DFT results

product complex of the gas-phase reaction Hf(CH3)2Cp2 + Si(OH)2(OSiH3)2 → Hf(OSi(OH)(OSiH3)2)(CH3)2Cp + CpH, singlet; second reactant: a molecular model of a geminal silanol; surface modeled: silica; ωB97X-D3(BJ); entropy change from the isolated reactants at 298 K and 1 bar -169.5 J/(mol K); net Hirshfeld charge on the first reactant moiety 0.28 e
the reactant complex of the gas-phase abstraction Ni(tmeda)Cl2 + H → Ni(tmeda)Cl + HCl, doublet; tmeda: tetramethylethylenediamine; ωB97X-D3(BJ); entropy change from the isolated reactants at 298 K and 1 bar -115.6 J/(mol K); d(Ni–H) of the additional bond between the reactants 1.41 Å; Mayer bond order for the additional inter-reactant Ni-H bond 0.80; net Hirshfeld charge on the first reactant moiety -0.02 e; N_α − N_β on the first reactant fragment 1.10
RhCl(CO)2···SiH2Cl2 precursor complex on the gas-phase oxidative-addition pathway to Rh(SiH2Cl)Cl2(CO)2, spin multiplicity 1; ωB97X-D3(BJ); entropy change from the isolated reactants at 298 K and 1 bar -168.3 J/(mol K); d(Rh–H) of the additional bond between the reactants 1.60 Å; Mayer bond order for the additional inter-reactant Rh-H bond 0.62; d(Cl–Si) of the additional bond between the reactants 2.92 Å; Mayer bond order for the additional inter-reactant Cl-Si bond 0.13; net Hirshfeld charge on the first reactant moiety 0.09 e
intermediate of the gas-phase ligand exchange Ni(CH2CHCH2)Cp + AlCl3 → Ni(CH2CHCH2)Cl + AlCpCl2, 2S+1 = 1, both reactant-side and product-side bonds present; ωB97X-D3(BJ) (remark: spin-contaminated); entropy change from the isolated reactants at 298 K and 1 bar -174.2 J/(mol K); net Hirshfeld charge on the first reactant moiety 0.21 e
reactant complex (RC) for CH3CH2SH + Si(O)(OSiH3)3 → CH2CH2SH + Si(OH)(OSiH3)3 in the gas phase, doublet; second reactant: a molecular model of a non-bridging oxygen, which is an Si-O radical; surface modeled: silica; ωB97X-D3(BJ); entropy change from the isolated reactants at 298 K and 1 bar -204.5 J/(mol K); d(S–O) of the additional bond between the reactants 2.23 Å; Mayer bond order for the additional inter-reactant S-O bond 0.43; net Hirshfeld charge on the first reactant moiety 0.40 e; N_α − N_β on the first reactant fragment 0.50
reactant complex of the gas-phase oxidative addition Ir(MeCp) + HCl → IrH(MeCp)Cl, multiplicity = 3; ωB97X-D3(BJ); entropy change from the isolated reactants at 298 K and 1 bar -133.3 J/(mol K); net Hirshfeld charge on the first reactant moiety -0.21 e; N_α − N_β on the first reactant fragment 1.92
product complex (PC) for the ligand exchange GaF3(g) + BCl3(g) → GaClF2(g) + BCl2F(g), spin multiplicity 1; ωB97X-D3(BJ); entropy change from the isolated reactants at 298 K and 1 bar -127.8 J/(mol K); d(Ga–Cl) of the additional bond between the reactants 2.57 Å; Mayer bond order for the additional inter-reactant Ga-Cl bond 0.27; net Hirshfeld charge on the first reactant moiety -0.17 e
the product complex of the gas-phase ligand exchange RuOF4 + AlH3 → RuH(O)F3 + AlH2F, singlet; ωB97X-D3(BJ); entropy change from the isolated reactants at 298 K and 1 bar -138.1 J/(mol K); d(F–Al) of the additional bond between the reactants 1.84 Å; Mayer bond order for the additional inter-reactant F-Al bond 0.54; net Hirshfeld charge on the first reactant moiety -0.12 e
post-abstraction complex for InF3 + SiH3 → InF2 + SiH3F (gas phase), S = 1/2; ωB97X-D3(BJ); entropy change from the isolated reactants at 298 K and 1 bar -128.3 J/(mol K); net Hirshfeld charge on the first reactant moiety -0.24 e; N_α − N_β on the first reactant fragment 0.99
the reactant complex of the gas-phase reaction Ru(C2H5)Cp(CO)2 + Si(O)(OSiH3)3 → Ru(C2H4)Cp(CO)2 + Si(OH)(OSiH3)3, doublet; second reactant: a molecular model of a non-bridging oxygen, which is an Si-O radical; surface modeled: silica; ωB97X-D3(BJ); entropy change from the isolated reactants at 298 K and 1 bar -223.8 J/(mol K); d(Ru–O) of the additional bond between the reactants 2.43 Å; Mayer bond order for the additional inter-reactant Ru-O bond 0.39; net Hirshfeld charge on the first reactant moiety 0.56 e; N_α − N_β on the first reactant fragment 0.78
product complex of the gas-phase reaction Si(CH3)2(N(CH3)2)2 + Si(OCH3)(OSiH3)3 → Si(CH3)2(OCH3)(N(CH3)2) + Si(OSiH3)3(N(CH3)2), singlet; second reactant: a molecular model of a methoxy group; surface modeled: silica; ωB97X-D3(BJ); entropy change from the isolated reactants at 298 K and 1 bar -212.3 J/(mol K); net Hirshfeld charge on the first reactant moiety 0.13 e
pre-reaction complex of the gas-phase protolysis InCl3 + N2H4 → In(NH2NH)Cl2 + HCl, spin multiplicity 1; ωB97X-D3(BJ); entropy change from the isolated reactants at 298 K and 1 bar -143.4 J/(mol K); net Hirshfeld charge on the first reactant moiety -0.27 e